Simulation summary

## HfZrSeSTe2, sheet
WC results
computed bandgap energy: 0.00 eV

## ReO3-type AlF3, (001) in-plane biaxial strain of -2%
r2SCAN meta-GGA results
computed bandgap energy: 8.88 eV
lab value: unstrained AlF3 (R-3c): band gap = 11.0 eV (approximate value)

## ordered SrPd2AsSb0.5P0.5 in P4mm, (100) in-plane biaxial strain of +2.4%
r2SCAN meta-GGA results
computed bandgap energy: 0.00 eV

## ordered Ga0.5Al0.5As in P3m1, (0001) in-plane biaxial strain of +1.5%
WC results
computed bandgap energy: 0.54 eV